{"formula": "ordered Hf0.5Ti0.5S2", "sg": "P-4m2", "xc": "PBEsol", "remark": "doubtful: the gap is so narrow that the bands may be inverted", "electron effective mass [m_0]": 0.10}
{"formula": "perovskite magnesium metagermanate", "sg": "Pnma", "case": "+3% uniaxial strain along [001], other dimensions held", "xc": "PBEsol", "average nearest-neighbor distance [Å]": 1.940, "shortest Ge nearest-neighbour distance [Å]": 1.899, "distance from Ge to its farthest first-shell neighbor [Å]": 1.935}